compound, symmetry, system, functional, remark, result
ordered WS0.5Se1.5, "P-6m2, hexagonal", uniaxial strain ∥ [11-20]: -1%, GFN1-xTB (tight binding), -, strain energy 1.093 meV per atom; uniaxial stress (tension positive) -1.931 GPa
barium zirconium titanium oxide Ba2ZrTiO6, "P4mm, tetragonal", (001) in-plane biaxial strain of -3%, PET-MAD-S 1.6 (machine-learned potential), -, strain energy 26.20 meV per atom; avg. in-plane stress (+ = tension) -10.22 GPa
HfZrTi2S8, P3m1, +4.5% biaxial strain in the (0001) plane, PBE+D3(BJ), -, strain energy 36.81 meV per atom; avg. in-plane stress (+ = tension) 6.383 GPa
TiSiO4, "Cmmm, orthorhombic", (001) in-plane biaxial strain of -0.5%, PET-OMat-S (machine-learned potential), -, strain energy 0.643 meV per atom; avg. in-plane stress (+ = tension) -2.175 GPa
ZnCdSSe, "Pmm2, orthorhombic", (100) in-plane biaxial strain of +0.75%, PBEsol, -, strain energy 0.743 meV per atom; avg. in-plane stress (+ = tension) 0.816 GPa
intermetallic NbCo, "Pm-3m, cubic", +1% axial strain along [111] at fixed cross-section, MACE-MPA-0 (machine-learned potential), -, strain energy 1.122 meV per atom; uniaxial stress (tension positive) 2.426 GPa
Ti2CN, "P4/mmm, tetragonal", "biaxially strained by +3% in the (001) plane, cell otherwise fixed", MACE-MPA-0 (machine-learned potential), -, strain energy 37.82 meV per atom; avg. in-plane stress (+ = tension) 18.71 GPa
titanium germanide Ti5Ge3, "P63/mcm, hexagonal", "biaxially strained by -3% in the (11-20) plane, cell otherwise fixed", MACE-MPA-0 (machine-learned potential), -, strain energy 28.76 meV per atom; avg. in-plane stress (+ = tension) -10.29 GPa
Ga3PSb2, "P3m1, trigonal", uniaxial strain ∥ [11-20]: +2%, PET-OMAD-S (machine-learned potential), -, strain energy 2.278 meV per atom; uniaxial stress (tension positive) 1.440 GPa
zirconium molybdenum telluride ZrMoTe4, "P-6m2, hexagonal", (0001) in-plane biaxial strain of +3%, rev-vdW-DF2, -, strain energy 15.87 meV per atom; avg. in-plane stress (+ = tension) 3.102 GPa
ordered Ge0.5Si2.5C, "Pmm2, orthorhombic", (001) in-plane biaxial strain of -0.5%, GFN1-xTB (tight binding), -, strain energy 0.565 meV per atom; avg. in-plane stress (+ = tension) -1.081 GPa
Mo4AlC3, P63/mmc, "+3% uniaxial strain along [11-20], other dimensions held", PET-OMAD-S (machine-learned potential), -, strain energy 10.29 meV per atom; uniaxial stress (tension positive) 9.211 GPa
In6TeSe2S3, "Cm, monoclinic", uniaxial strain ∥ [100]: -3.6%, PET-MAD-S 1.6+D3(BJ) (machine-learned potential), -, strain energy 6.974 meV per atom; uniaxial stress (tension positive) -2.119 GPa
Hf2TiSnS8, -, "sheet, +1% uniaxial strain in its plane, at right angles to a shortest lattice vector", PET-OMat-S+D3(BJ) (machine-learned potential), -, strain energy 0.808 meV per atom; 2D uniaxial stress σ (positive in tension) 0.684 N/m
C54 TiSi2, Fddd, "+2% uniaxial strain along [001], other dimensions held", PET-OMat-S (machine-learned potential), -, strain energy 5.981 meV per atom; uniaxial stress (tension positive) 6.593 GPa
Sr2RuSnO6, I4/m, +1% uniaxial strain along [001], MACE-MPA-0 (machine-learned potential), -, strain energy 0.716 meV per atom; uniaxial stress (tension positive) 1.731 GPa
intermetallic Fe3Co2, "C2/m, monoclinic", (010) in-plane biaxial strain of -1%, EAM (force field), -, strain energy 1.042 meV per atom; avg. in-plane stress (+ = tension) -1.434 GPa
HgSrPBr, "Pmm2, orthorhombic", uniaxial strain ∥ [010]: -1%, revPBE+D3(BJ), -, strain energy 0.378 meV per atom; uniaxial stress (tension positive) -0.418 GPa
ScGaO3, Pnma, -0.75% uniaxial strain along [001], PBE, -, strain energy 0.447 meV per atom; uniaxial stress (tension positive) -1.763 GPa
alpha-Ga2O3, "R-3c, rhombohedral", "biaxially strained by +2% in the (0001) plane, cell otherwise fixed", GFN1-xTB (tight binding), -, strain energy 8.863 meV per atom; avg. in-plane stress (+ = tension) 6.498 GPa
ZnCaSi2O6 clinopyroxene, -, "+0.75% shear, axes [100] and [010]", PET-OMat-S (machine-learned potential), -, strain energy 0.095 meV per atom; τ 0.332 GPa
Sn2CO2, -, "2D sheet, isotropic in-plane strain of +6%", r²SCAN, -, strain energy 54.04 meV per atom; mean normal membrane stress (tension positive) 5.329 N/m
cadmium mercury zinc telluride CdHg2Zn2Te5, "Imm2, orthorhombic", uniaxial strain ∥ [100]: +1.5%, r²SCAN, -, strain energy 1.077 meV per atom; uniaxial stress (tension positive) 0.702 GPa
ordered W0.75Mo0.25Se2, "P-6m2, hexagonal", (0001) in-plane biaxial strain of -3%, MACE-MPA-0+D3(BJ) (machine-learned potential), -, strain energy 26.99 meV per atom; avg. in-plane stress (+ = tension) -7.387 GPa
osbornite (TiN), -, (110) in-plane biaxial strain of -0.75%, PET-OMat-S (machine-learned potential), -, strain energy 1.722 meV per atom; avg. in-plane stress (+ = tension) -3.876 GPa
MgSiO3, "R32, rhombohedral", uniaxial strain ∥ [1-100]: -2.4%, rigid-ion Morse (force field), -, strain energy 4.215 meV per atom; uniaxial stress (tension positive) -6.305 GPa
Pt3S4Se2, "P-3m1, trigonal", (0001) in-plane biaxial strain of +1.5%, HSEsol, doubtful: it includes the strain energy of another functional's geometry, strain energy 27.09 meV per atom
ordered Ge0.5Si0.5O2, "Cmmm, orthorhombic", +1.5% axial strain along [100] at fixed cross-section, PBEsol, -, strain energy 2.975 meV per atom; uniaxial stress (tension positive) 7.887 GPa
B1 LaP, -, (001) in-plane biaxial strain of +2.4%, RPBE, -, strain energy 15.46 meV per atom; avg. in-plane stress (+ = tension) 3.397 GPa
Al2CS, R3m, -1% uniaxial strain along [1-100], PBE, -, strain energy 1.026 meV per atom; uniaxial stress (tension positive) -1.874 GPa
Ca3SbN, "Pm-3m, cubic", uniaxial strain ∥ [110]: -1%, PBE, -, strain energy 0.860 meV per atom; uniaxial stress (tension positive) -1.196 GPa
ordered PbGe0.5Si2.5, "Cmm2, orthorhombic", uniaxial strain ∥ [001]: +0.8%, PBE, -, strain energy 0.360 meV per atom; uniaxial stress (tension positive) 0.580 GPa